Computed values

Within ωB97M-V/SMD//B3LYP-D4 with 12 explicit outer waters, the aqueous equilibrium [Zr(H3SiO4)(OH)(H2O)6]²⁺ ⇌ [Zr(H3SiO4)(OH)2(H2O)3]⁺ + 2 H2O + H⁺ (ligand, in any protonation state: silicate) (remark: this method missed its lab check; the method's mean absolute error on like measurements is 1.6 log units) is found to have a pKa at 25 °C of 3.9 and a standard Gibbs energy of reaction at 25 °C of 22.1 kJ/mol.

In2O3 (Ia-3) with Ce on 6.25% of the In sites (1.9×10²¹ cm⁻³) (periodic array of neutral dopants, site beside 6 O, at the undoped r2SCAN lattice, site symmetry 2, no spin-orbit coupling) was studied in TASK on r2SCAN geometries (remark: not checked against measurements; another form is close in energy, and other methods may prefer it; dopant states pin the Fermi level, so the carrier count is an estimate), where its shift of the valence band edge on doping (aligned at the host's cores) equals -0.072 eV, its spectral weight kept by the valence band edge equals 93 %, its share of the valence band edge on Ce equals 1.7 %, its spin splitting of the valence band edge (minority minus majority) equals -0.001 eV, its shift of the conduction band edge on doping (aligned at the host's cores) equals 0.199 eV and its spectral weight kept by the conduction band edge equals 91 %.

Within PBEsol, the band of the antisymmetric deformation of CH3 bonded to Si (6 modes per cell) at the reacting site before the step O-SiMe3* + ZrCl4 → O-ZrCl3* + SiMe3Cl (earlier: SiMe3(NMe2) binds at O-H and loses NMe2 as HNMe2) on low-cristobalite SiO2(101) (single-silanol coverage: 4.9 nm⁻²) (1.6 nm² supercell) (remark: not checked against measurements; rough, from few k-points) is found to have an infrared intensity (per cell, summed over both in-plane directions) of 6.3 km/mol.

Diffusion of La-site Be via La vacancies in A-type La2O3 (path: the lowest for long-range travel within one plane, charge -4) was studied in HSE06 (remark: the pair may not be bound; a rival form or path lies close; not checked against measurements), where its migration volume (positive if pressure raises the barrier) equals 13.0 Å³, its slope of the migration barrier with tensile biaxial strain in the (001) plane equals -168 meV/%, its slope of the migration barrier with tensile strain under uniaxial stress along [100] (minimum over orientations) equals -153 meV/% and its slope of the migration barrier with tensile strain under uniaxial stress along [100] (maximum over orientations) equals 141 meV/%.

Within a mean-field microkinetic model on rev-vdW-DF2 (worse than guessing on published processes), thermal ALD of Mo5Si3 on Si-terminated Mo5Si3(110) from MoCl4, then Si2Cl6, then H2 (doses: 10 Pa for 2 s then 100 Pa for 10 s then 100 Pa for 10 s, with 5 s purges) (remark: this model missed its lab check; depends on steps whose barriers are unknown; some by-products' volatility is assumed; self-limited growth, off the film's composition) is found to have a net Mo growth per cycle (400 °C) of 1.1 atoms/nm² and a net Si growth per cycle (400 °C) of 0.022 atoms/nm².

Ta-site vanadium in Ta3N5 in #63 (8f site, 6-fold N coordination, ⟨d⟩ = 2.09 Å) was studied in r2SCAN, where its unpaired electrons (charge +4) equals 0.0, its unpaired electrons (charge 0) equals 0.0, its unpaired electrons (charge -1) equals 1, its unpaired electrons (charge -2) equals 2, its local moment on the V atom (charge -1, in its PAW sphere) equals 0.88 μB and its local moment on the V atom (charge -2, in its PAW sphere) equals 1.60 μB.

Within HSE06 ΔSCF on r2SCAN geometries, an O atom (neighbours Ga at 1.91 Å (which has 6 O), In at 2.06 Å (5 O), In at 2.12 Å (6 O)) in amorphous In-Ga mixed oxide with a molar In-to-Ga ratio of 2:1 (pristine structure from quench run 5) (remark: not checked against measurements; a learned potential made the glass) is found to have a core-level O 1s binding-energy shift (relative to its element's mean in the defect-free film) of -0.50 eV.

N on O's site next to a vacancy of Ga in beta-Ga2O3 in C2/m (on the Ga site with 4 O neighbours at a mean 1.84 Å and the O site with 3 Ga neighbours at a mean 1.91 Å, net spin 1 μB at charge +3 and 0 μB at charge +2, in a metastable form at charge +2) was studied in r2SCAN (remark: one charge is never the lowest (negative U); the same atoms are lower as another defect; it has rearranged away from the named sites; this method missed its lab check), where its transition level above valence band (+3/+2) equals 0.43 eV and its transition level below conduction band (+3/+2) equals 2.59 eV.

Within HSE06 on r2SCAN geometries, an extra silver atom in a borosilicate glass with four B to 15 Si atoms (charge q = -1, EF − E_VBM = Eg/2, mean of the per-cell minimum-energy sites) (remark: not checked against measurements; the glass is a bond-switching model) is found to have a solution energy (against a free Ag atom) of 2.53 eV.

Within rev-vdW-DF2, the reaction Mo(PF3)4* → Mo(PF3)3* + PF3* on Mo/N-terminated β-Mo2N(001) (remark: this method puts whole depositions too far uphill) is found to have a reaction energy (each species adsorbed separately) of -0.03 eV.

Within r2SCAN ΔSCF on r2SCAN+rVV10 geometries, a surface Hf atom (bonded to 6 O, and to O of the adsorbate; 1.8 Å below the adsorbate-free surface's top heavy atom) beside the adsorbed product of the step O-Ta(NtBu)(NEt2)2* + H2O → O-Ta(NtBu)(NEt2)(OH)* + HNEt2 (earlier: Ta(NtBu)(NEt2)3 binds at O-H and loses NEt2 as HNEt2) on surface-hydroxylated m-HfO2(-111) (2.3 OH_t and 2.3 OH_br per nm²) (adsorbed at a surface density of 0.76 × 10¹⁴ per cm²) (remark: its lab check passed, but had no case like this; the product may have lower forms; less sure for a transition metal in a compound) is found to have a core-level Hf 4f7/2 binding-energy shift (relative to the substrate's own line) of 0.09 eV, an initial-state part of the Hf 4f7/2 shift (relative to the substrate's own line) of 0.03 eV and a final-state (screening) part of the Hf 4f7/2 shift (relative to the substrate's own line) of 0.06 eV.

Within r2SCAN+rVV10//rev-vdW-DF2, the reaction MoBr* → Mo* + Br* on Mo/Si-terminated tetragonal MoSi2(110) (remark: this method puts whole depositions too far uphill) is found to have a reaction energy (each species adsorbed separately) of 0.75 eV.

the surface reaction CCHCH2CHCCHCHCO_ads → CHCHCCHCH2CHC_ads + CO_ads over Pt(111) was studied in rev-vdW-DF2 (remark: this method missed its lab check), where its activation barrier from the adsorbed reactant equals 0.80 eV.

Within rev-vdW-DF2//r2SCAN+rVV10, the etch step (*Ge)GeF3 + HF(g) → *GeH + GeF4(g) (HF breaking the last Ge-Ge back bond; once the site has reacted with 2 F2) on Si0.5Ge0.5(100)-(2×1), with one F on each dimer atom (surface unit cell of 1.22 nm²) (remark: r2SCAN+rVV10 missed its lab check on barriers; one random arrangement of the alloy) is found to have an activation barrier (from the adsorbed state) of 1.97 eV, a transition-state energy (relative to the separated reactants) of 1.58 eV and a reverse barrier (from the adsorbed products) of 1.49 eV.

Within PBEsol ΔSCF on r2SCAN geometries, a Si–Si defect pair (Si_Y–Si_Y) in cubic Y2O3 in #206 (charge +2, on the Y site with 6 O at 2.25 to 2.33 Å, atom: O with 1 Si at 1.69 Å and 3 Y at 2.43 to 2.54 Å, 1.7 Å from the defect) (remark: such values missed their lab check) is found to have a core-level O 1s binding-energy shift (relative to the perfect crystal) of 1.53 eV.

Within RPBE on r2SCAN geometries, Al-site vanadium in Ru2Al3 in #139 (lowest-energy inequivalent site) (remark: not checked against measurements) is found to have a solution energy (against bulk V and bulk Al) of 0.44 eV.

Within ωB97M-V//ωB97X-D3(BJ), the protonolysis reaction Ta(CH3)3Cl2(g) + HI(g) → Ta(CH3)3ClI(g) + HCl(g) (remark: this method missed its lab check on activation energies) is found to have an activation enthalpy at 298 K (from separated reactants, singlet path) of 63.8 kJ/mol.

the reaction 2 Ni(iPr-dad)2(g) + 3 AlI3(g) → Ni2Al3(s) + 8 CH3CCH(g) + 8 HCN(g) + 15/2 H2(g) + 9 HI(g) (iPr-dad: 1,4-diisopropyl-1,4-diazabutadiene) was studied in RPBE//rev-vdW-DF2 (remark: this method missed its lab check, putting depositions too far uphill), where its electronic reaction energy equals 31.40 eV, its reaction free energy with each gas at 1 bar (200 °C) equals 6.96 eV, its reaction free energy with each gas at 1 bar (300 °C) equals 2.74 eV and its reaction free energy with each gas at 1 bar (400 °C) equals -1.50 eV.

A H–H defect pair (H_i–H_i) in ordered Hf0.5Zr0.5O2 in #7 (polar orthorhombic phase, Hf and Zr in alternate (001) planes, charge -2, C1 symmetry, atom: the defect's H with the shorter distance to its nearest Zr, with 2 Zr, 4 O, 1 Hf and 1 H as neighbours) was studied in r2SCAN, where its single-atom (Einstein) wavenumber (stiffest axis, with all other atoms held) equals 1657 cm-1, its single-atom (Einstein) wavenumber (middle axis, with all other atoms held) equals 1251 cm-1 and its single-atom (Einstein) wavenumber (softest axis, with all other atoms held) equals 912 cm-1.

Nb on Zn's site in MgZn3Se4 in P-43m (an ordered alloy) was studied in HSE06 (remark: less sure for a partly filled d or f shell; the host's gap may be too narrow), where its transition level above valence band (+2/+1) equals 0.63 eV, its transition level below conduction band (+2/+1) equals 2.01 eV, its transition level above valence band (+1/0) equals 2.32 eV and its transition level below conduction band (+1/0) equals 0.32 eV.

Within HSE06, O-site P (P_O) in wurtzite ZnO (N↑ − N↓ equivalent to 1 μB at q = +2 and 0 μB at q = +1) (remark: one charge is never the lowest (negative U)) is found to have a mass-weighted displacement ΔQ between the charge states (+2/+1) of 5.99 amu^½ Å and a largest displacement of an atom between the charge states (+2/+1) of 0.40 Å.

An O atom (bonded to 1 Al at 1.81 Å, 1 Ga at 1.92 Å and 2 Zn at 1.96 to 2.26 Å; 2.8 Å from the defect's centre; 0.3 Å into the amorphous Al2O3 from the interface) at an O vacancy with added N (charge -1; 0.9 Å into the amorphous InGaZn4O7 from the interface) in a stack of amorphous Al2O3 on an amorphous InGaZn4O7 substrate was studied in r2SCAN ΔSCF on HSE06 geometries (remark: atoms' shifts narrowly missed their lab check; one small model of the interface), where its core-level O 1s binding-energy shift (relative to the same atom without the defect) equals -0.92 eV.

An S atom (in C2H5S; bonded to C, and to Al of the surface; accepting 2 H bonds from O) of reacted EtSH (split into C2H5S (on Al) and H (on O)) on hydroxylated α-Al2O3(1-102) (4.1 terminal OH/nm², 4.1 bridging OH/nm²) (adsorbed at a surface density of 0.82 × 10¹⁴ per cm²) was studied in r2SCAN+rVV10 (remark: other products may be lower), where its bond length S-C equals 1.84 Å, its bond length S-Al (to the surface) equals 2.38 Å, its shortest hydrogen-bond length from H to its acceptor (accepted from O) equals 1.82 Å and its height above the adsorbate-free surface's top heavy atom equals 0.7 Å.

Within r2SCAN, an In atom (bonded to 5 O; 2.46 Å from the defect) at an O vacancy with one H 4.6 Å away (charge -1; as H on metal; the missing O was bonded to 3 In and 1 Zn; the metals nearest to the vacant site are In at 1.7 Å, In at 2.3 Å, In at 2.5 Å, In at 2.5 Å and Zn at 3.5 Å) in amorphous In-Zn mixed oxide with a molar In-to-Zn ratio of 1:1 (remark: such values missed their lab check, which had only other elements; a learned potential made the glass; it may ionize in a larger cell; metals trap two of the electrons, and in HSE06 such forms are almost never as stable as charge +1; the sign means little, as η is near 1) is found to have a quadrupole coupling C_Q of ¹¹⁵In of 156 MHz and a field-gradient asymmetry η of 0.91.

Within r2SCAN+rVV10, the removal of one surface atom as SrF2(g) on initially bare tetragonal SrTiO3(001), TiO2-ended, after adsorbing 9.9 HF per nm² (1.21 nm² cell) (remark: not checked against measurements; a rebuilt layer, which a real surface needn't reach; an upper bound) is found to have a removal energy (at the easiest site found, with any ligands taken from the surface) of 5.72 eV.

a shorted capacitor of wurtzite AlN (0001) between Pt(111) electrodes (8 cation planes thick, fcc Pt strained to fit the film, abrupt single-domain model, with 1/3 N removed and 1/3 O added for each outermost cation at its top interface, at the bottom electrode) was studied in RPBE on r2SCAN+rVV10 geometries (remark: the same calculation in r2SCAN+rVV10 missed its lab check; an electrode reconstructed; includes any change in the interface's bonding), where its change in the electron barrier on polarization switching (pointing away from the electrode minus toward it) equals -0.02 eV.

Within r2SCAN, a Ga atom (bonded to 4 O; 2.65 Å from the defect) at an O vacancy holding one H (charge +1; as H on metal; the missing O was bonded to 2 In and 2 Zn; nearest metals Zn at 1.9 Å, Zn at 2.0 Å, In at 2.2 Å, In at 2.4 Å and Ga at 3.3 Å) in non-crystalline In–Ga–Zn oxide with [In]:[Ga]:[Zn] = 5:1:3 (remark: not checked against measurements; a learned potential made the glass; without the cell's charged background, about 0.2 eV higher per unit of positive charge; with the core hole its sign may differ) is found to have an initial-state Ga 1s binding-energy shift (relative to its element's mean in the defect-free film) of 0.05 eV and an initial-state Ga 1s binding-energy shift (relative to the same atom without the defect) of 0.10 eV.

In-doped tetragonal (P42/nmc) HfO2 with In on 6.25% of cation sites and compensating vacancies on 1.56% of O sites (polar-phase (111) in-plane lattice, ε∥ = +2%, this phase in its lowest-energy epitaxial orientation, single quasirandom Hf30In2O63 supercell) was studied in r2SCAN (remark: the same calculation in r2SCAN+rVV10 missed its lab check; the tetragonal cell is distorted, and is tetragonal only on average), where its energy relative to the polar Pca21 film equals 29.0 meV per formula unit.

the aqueous cleavage of the Si-N bond of SiH3-NHSiH3 (a cluster model of hydrogen-rich nitride or polysilazane) by H3PO4 (3 further explicit waters, etchant at 1 mol/L, associative path) was studied in PBE0-D3(BJ)/SMD//B3LYP-D4 (remark: this method missed its lab check), where its Gibbs energy of the reactant complex relative to the separated reactants (25 °C) equals 25.0 kJ/mol, its Gibbs energy of the intermediate relative to the separated reactants (adduct, 25 °C) equals -1.9 kJ/mol, its Gibbs energy of the second transition state relative to the separated reactants (Si-N breaks, 25 °C) equals 12.8 kJ/mol and its Gibbs energy of the product complex relative to the separated reactants (25 °C) equals -30.9 kJ/mol.

Within LDA on r2SCAN+rVV10 geometries, ferroelectric t-PbTiO3(001) (P4mm) between (001)-oriented gold plates with no voltage across them (16 cation-containing layers, TiO2/PbO lower/upper terminations, face-centred cubic Au strained into registry with the film, atomically abrupt, monodomain, after spontaneous down-to-up polarization reversal) (remark: the same calculation in HSE06 missed its lab check; the electrode is strained by up to 5.7%; a band edge may be pinned at the Fermi level) is found to have an electron barrier (interface that the polarization points away from) of 0.94 eV, an electron barrier (interface that the polarization points toward) of 0.29 eV, a hole barrier (interface that the polarization points away from) of 0.65 eV and a hole barrier (interface that the polarization points toward) of 1.30 eV.

Within HSE06, Sn-site Tc (Tc_Sn) in tetragonal rutile SnO2 (charge +1, spin 1, about C2h symmetry, nucleus: Tc with 6 O at 1.94 to 1.99 Å, part of the defect and with the most spin) is found to have a net spin on the atom (in its Voronoi cell) of 1.615 electrons, a net s spin on the atom (in its PAW sphere) of 0.008 electrons, a net p spin on the atom (in its PAW sphere) of 0.006 electrons, a net d spin on the atom (in its PAW sphere) of 1.561 electrons and a net f spin on the atom (in its PAW sphere) of 0.002 electrons.

the protonolysis reaction Al(CH3)2Cl(g) + H2O2(g) → Al(CH3)(OOH)Cl(g) + CH4(g) was studied in PW6B95-D3(BJ)//ωB97X-D3(BJ) (remark: the same calculation in ωB97M-V missed its lab check on activation energies), where its activation enthalpy at 298 K (from separated reactants, singlet path) equals -2.6 kJ/mol.